Simulation summary

crystal & symmetry & theory & remark & result \\
\hline
Na2Ga2GeS6 & Fdd2 & DFT (r2SCAN) & signs depend on the cell's orientation & electronic term of the EO tensor element r$_{51}$ -1.11 pm/V; electronic term of the EO tensor element r$_{13}$ -1.01 pm/V; electronic term of the EO tensor element r$_{23}$ 0.65 pm/V; electronic term of the EO tensor element r$_{42}$ 0.73 pm/V; electronic term of the EO tensor element r$_{33}$ -0.46 pm/V \\
ScHfTaO6 & P42nm & DFT (r2SCAN) & signs depend on the cell's orientation & electronic term of the EO tensor element r$_{51}$ -0.12 pm/V; electronic term of the EO tensor element r$_{13}$ -0.13 pm/V; electronic term of the EO tensor element r$_{33}$ 0.10 pm/V \\